{"formula": "Ga2Se2Te", "sg": "I41md", "xc": "DFT-LDA", "formation energy [eV/atom]": -0.5}
{"formula": "tetragonal PdIn2", "sg": "P4/nmm", "xc": "vdW-DF-C09", "remark": "doubtful: it includes the strain energy of another functional's geometry", "formation energy [eV/atom]": -0.2}
{"formula": "BaCrSO", "sg": "P21/m", "xc": "r²SCAN", "formation energy [eV/atom]": -1.9}
{"formula": "hexagonal SnMgSe2", "sg": "P63mc", "xc": "HSE", "remark": "doubtful: it includes the strain energy of another functional's geometry", "formation energy [eV/atom]": -0.8}
{"formula": "monoclinic Ta3NbAs4Se4", "sg": "Pm", "xc": "BEEF-vdW", "formation energy [eV/atom]": -0.3}
{"formula": "monoclinic MgCdZn2Te2S2", "sg": "P2", "xc": "DFT-LDA", "formation energy [eV/atom]": -0.7}
{"formula": "orthorhombic ordered Si0.4Ge0.6", "sg": "Imma", "xc": "PET-OMAD-S (machine-learned potential)", "formation energy [eV/atom]": 0.0}
{"formula": "SrScInO4", "sg": "Cmc21", "xc": "r²SCAN", "formation energy [eV/atom]": -2.9}
{"formula": "NiPdCu8In2", "sg": "Immm", "xc": "HSE", "formation energy [eV/atom]": -0.1}
{"formula": "tetragonal KCdF2Br", "sg": "P4/mmm", "xc": "vdW-DF-cx", "formation energy [eV/atom]": -2.1}
{"formula": "Nb6PtGa", "sg": "Pm-3", "xc": "GGA-PBEsol", "formation energy [eV/atom]": -0.3}
{"formula": "tetragonal ordered Mg0.2Cd0.8Te", "sg": "I-4m2", "xc": "BEEF-vdW", "formation energy [eV/atom]": -0.5}
{"formula": "monoclinic La3YPd4O10", "sg": "Pm", "xc": "GGA-PBEsol", "formation energy [eV/atom]": -2.2}
{"formula": "BeMg3Se4", "sg": "R3m", "xc": "SOGGA", "remark": "doubtful: it includes the strain energy of another functional's geometry", "formation energy [eV/atom]": -1.0}
{"formula": "orthorhombic ZrRhPdAg", "sg": "Pmmm", "xc": "HSE", "formation energy [eV/atom]": -0.7}
{"formula": "orthorhombic Ca2SnTe3", "sg": "Immm", "xc": "DFT-LDA", "formation energy [eV/atom]": -1.2}
{"formula": "monoclinic LiCu2VS3Se", "sg": "Cm", "xc": "AM05", "formation energy [eV/atom]": -0.7}
{"formula": "monoclinic Pb2Sn2HgTe5", "sg": "Cm", "xc": "r²SCAN", "formation energy [eV/atom]": -0.3}
{"formula": "trigonal YPd2As2", "sg": "P-3m1", "xc": "r²SCAN", "formation energy [eV/atom]": -0.9}
{"formula": "monoclinic BaPbBiTaO6", "sg": "Cm", "xc": "r²SCAN", "formation energy [eV/atom]": -2.3}
{"formula": "hexagonal TiNbSnC", "sg": "P63mc", "xc": "SG4", "formation energy [eV/atom]": -0.7}
{"formula": "triclinic SnPbAuI7", "sg": "P1", "xc": "r²SCAN", "formation energy [eV/atom]": -0.6}
{"formula": "orthorhombic In5NAs4", "sg": "Imm2", "xc": "DFT-LDA", "remark": "doubtful: it includes the strain energy of another functional's geometry", "formation energy [eV/atom]": -0.2}
{"formula": "tetragonal BaMg2As2", "sg": "I4/mmm", "xc": "GGA-PBEsol", "formation energy [eV/atom]": -0.9}
{"formula": "triclinic Al2GaSbAs2", "sg": "P1", "xc": "DFT-LDA", "formation energy [eV/atom]": -0.3}
{"formula": "tetragonal NaKSe", "sg": "P4/nmm", "xc": "PET-OMat-S (machine-learned potential)", "formation energy [eV/atom]": -0.9}
{"formula": "AlB3P3As", "sg": "Pm", "xc": "rSCAN", "remark": "doubtful: it includes the strain energy of another functional's geometry", "formation energy [eV/atom]": -0.2}
{"formula": "orthorhombic Co2FeSn3", "sg": "Cmmm", "xc": "GGA-PBEsol", "remark": "not the ground state", "formation energy [eV/atom]": -0.1}
{"formula": "orthorhombic K2TlCl3", "sg": "Immm", "xc": "GGA-PBEsol", "formation energy [eV/atom]": -1.7}
{"formula": "trigonal CsNaCd2P2", "sg": "P-3m1", "xc": "PET-OMat-S (machine-learned potential)", "formation energy [eV/atom]": -0.3}
{"formula": "trigonal HfNbSe2Te2", "sg": "P-3m1", "xc": "SCAN+rVV10", "formation energy [eV/atom]": -1.0}
{"formula": "tetragonal W8AlC3", "sg": "P422", "xc": "MS-PBEl", "formation energy [eV/atom]": 0.4}